Simulation summary

Within r2SCAN, the (0 0 1) facet of Cu4TiS4 (I-42m) (terminated by Cu over 2 S, from the bulk band edges) is found to have a CBM depth below vacuum of 4.58 eV.
Within r²SCAN+U, the (1 -1 2) facet of Sr6MnIn(BO3)6 (P-1) (terminated by O over O, 2 O, B and Sr, from the bulk band edges) is found to have a CBM depth below vacuum of 3.93 eV.
The (130) surface of K2NaInSb2 (Cmce) (ending in K over Sb, K, NaIn, Sb, K and Sb, from the bulk band edges) was studied in r²SCAN+rVV10, where its CBM depth below vacuum equals 1.84 eV.
The (1 1 0) facet of BeP2O6 (C2221) (terminated by O over O, P, O and BePO, from the bulk band edges) was studied in HSE06, where its CBM depth below vacuum equals 3.78 eV.
Within HSE06, the (001) surface of C16H26Cu2N4O12 (P-1) (ending in H (out of H2O) over CN and CH3, from the bulk band edges) is found to have a CBM depth below vacuum of 3.49 eV.
The (0 1 0) facet of ZnB2O4 (C2/c) (terminated by Zn over 2 O, from the bulk band edges) was studied in r2SCAN, where its CBM depth below vacuum equals 1.96 eV.
Within r2SCAN, the (1 0 -1) facet of BaMo3O10 (P21/c) (terminated by 2 O over O, Mo, MoO, O, a half layer of O, Ba, O, Mo, 2 O, O, 2 O, O and Mo, pattern: 1 of 2 that end so, from the bulk band edges) is found to have a CBM depth below vacuum of 5.96 eV.
The (1 1 0) facet of Ag2In2SeS3 (C2) (terminated by Se over In, from the bulk band edges) was studied in HSE06, where its CBM depth below vacuum equals 4.77 eV.
Within HSE06, the (1 1 0) facet of MgHgZn2Se4 (I-42m) (terminated by MgHgSe2 over Zn2Se2, from the bulk band edges) is found to have a CBM depth below vacuum of 4.26 eV.
The (1 0 0) facet of Rb2GeB4O9 (P21) (terminated by O (out of BO) over B, O, O, BO, O, 2 O, BO, B (out of BO) and Rb3Ge2O2, from the bulk band edges) was studied in r2SCAN, where its CBM depth below vacuum equals 1.62 eV.
Within r2SCAN, the (20-21) surface of Ge3SiO8 (P3221) (ending in O over 3 O, from the bulk band edges) is found to have a CBM depth below vacuum of 4.98 eV.
The (1 1 -1) facet of AgAlTeS (Cc) (terminated by Ag over S, from the bulk band edges) was studied in HSE06, where its CBM depth below vacuum equals 3.54 eV.
The (110) surface of MgZr2O5 (Cmcm) (ending in 2 O over O, from the bulk band edges) was studied in r2SCAN, where its CBM depth below vacuum equals 2.12 eV.
The (0 1 0) facet of SrHfO3 (Cmcm) (terminated by Sr2O2 over O, from the bulk band edges) was studied in r2SCAN, where its CBM depth below vacuum equals -0.16 eV.
The (1 1 1) facet of LuBiO3 (C2/c) (terminated by a half layer of O over Bi, from the bulk band edges) was studied in r2SCAN, where its CBM depth below vacuum equals 2.31 eV.
Within r²SCAN+rVV10, the (1 1 -1) facet of CuGaTeSe (Cc) (terminated by Te over Ga, from the bulk band edges) is found to have a CBM depth below vacuum of 4.15 eV.
Within HSE06, the (0 1 0) facet of Ba3Ge2B6O16 (P-1) (terminated by Ba over O, from the bulk band edges) is found to have a CBM depth below vacuum of -0.25 eV.
Within HSE06, the (001) surface of Pr(HF)(BF4)2F (P21/m) (ending in 2 F (out of HF3) over B, F, F, HF (out of HF3) and F, from the bulk band edges) (remark: 4f levels left out) is found to have a CBM depth below vacuum of 3.41 eV.
The (1 1 0) facet of orthorhombic BaNb2O6 (C2221) (terminated by 2 O over Ba, from the bulk band edges) was studied in HSE06, where its CBM depth below vacuum equals 2.75 eV.
The (10-10) facet of SrGa12O19 (P63/mmc) (terminated by Sr (out of SrGa6O2) over O, a half layer of O, Ga6O2 (out of SrGa6O2) and 2 O, from the bulk band edges) was studied in r2SCAN, where its CBM depth below vacuum equals 3.94 eV.
The (0 0 1) facet of Co2(TeO3)F2 (Pnma) (terminated by Te over 2 O (out of O2F2), 2 F (out of O2F2), O and 2 Co, from the bulk band edges) was studied in HSE06, where its CBM depth below vacuum equals 2.22 eV.
Within HSE06, the (1 0 -1) facet of Sr3B2S6 (C2/c) (terminated by S over Sr, from the bulk band edges) is found to have a CBM depth below vacuum of 2.01 eV.
The (1 1 0) facet of pyrite-type MgTe2 (Pa-3) (terminated by Te over Mg2Te2, from the bulk band edges) was studied in HSE06, where its CBM depth below vacuum equals 3.73 eV.
Within r2SCAN, the (1 1 0) facet of AgAlGeO4 (I-4) (terminated by O over AgAl, from the bulk band edges) is found to have a CBM depth below vacuum of 5.03 eV.
Within HSE06, the (0 0 1) facet of Ho2Zn(SO4)2(TeO3)2 (P-1) (terminated by Ho over O, from the bulk band edges) (remark: 4f levels left out) is found to have a CBM depth below vacuum of 2.79 eV.
The (0 1 0) facet of K2Mn(SO4)2·2H2O (P-1) (terminated by H over O, from the bulk band edges) was studied in HSE06, where its CBM depth below vacuum equals 0.81 eV.
Within r2SCAN, the (0 1 0) facet of BaSr3Zr4O12 (Pm) (terminated by Sr2O2 over 2 O, from the bulk band edges) is found to have a CBM depth below vacuum of 0.25 eV.
The (10-13) surface of InGeS3 (P-31m) (ending in S over S, Ge (out of GeS), S (out of GeS), In, S and S, from the bulk band edges) was studied in r²SCAN+rVV10, where its CBM depth below vacuum equals 4.87 eV.
The (0 0 1) facet of La2MgO4 (I4/mmm) (terminated by O over La, from the bulk band edges) was studied in HSE06, where its CBM depth below vacuum equals 1.63 eV.
The (1 0 1) facet of anti-Ruddlesden–Popper Ca4As2O (terminated by Ca over As, from the bulk band edges) was studied in r2SCAN, where its CBM depth below vacuum equals 1.46 eV.
Within HSE06, the (21-30) facet of NdPO4 (P6222) (terminated by O (out of NdPO6) over O, NdP (out of Nd2P2O2), O, 3 O (out of NdPO6), O, O, Nd2P2O (out of Nd2P2O2) and O, from the bulk band edges) (remark: 4f levels left out) is found to have a CBM depth below vacuum of 1.61 eV.
Within r2SCAN, the (01-11) surface of Ba3HfSn2O9 (P-3m1) (ending in Ba3O3 over HfSn2O6, from the bulk band edges) is found to have a CBM depth below vacuum of 0.67 eV.